According to r2SCAN+rVV10, Bi2FeTb6 in No. 189 has a largest sphere-integrated spin magnetic moment (4f moments omitted) of 2.68 Bohr magnetons.
According to DFT (r2SCAN), Ba2TbReO6 in Fm-3m has a largest sphere-integrated spin magnetic moment (4f moments omitted) of 0.86 Bohr magnetons.